aqueous conversion of [Al(C2H5O7P2)(OH)(H2O)3]⁻ (octahedral, singlet, ligand bound by 2 phosphoryl O, protonated at alcohol O and phosphoryl O) to [Al(C2H5O7P2)(OH)(H2O)2]⁻ (trigonal bipyramidal, singlet, ligand bound by 2 phosphoryl O, protonated at alcohol O and phosphoryl O), balanced by liquid water; ligand, in any protonation state: 1-hydroxyethane-1,1-diphosphonate by PBE0-D3(BJ)/SMD//B3LYP-D4 with no outer waters (remark: not checked against measurements) → change in standard Gibbs free energy at 25 °C -0.3 kJ mol⁻¹